crystal & space group & case & functional & In-N bond length (most elongated bond of this type) under a shear strain of 17.5% [Å] & In-N bond length (most elongated bond of this type) under a shear strain of 21% [Å] & In-N bond length (most elongated bond of this type) under a shear strain of 24.5% [Å] & In-N bond length (most elongated bond of this type) under a shear strain of 26.2% [Å] & In-N bond length (most elongated bond of this type) under a shear strain of 28% [Å] \\
\hline
InN (indium mononitride) & P63mc, No. 186 & wurtzite phase, under pure shear stress on the (10-10) plane in the [-12-10] direction & r²SCAN & 2.183 & 2.188 & 2.193 & 2.196 & 2.198 \\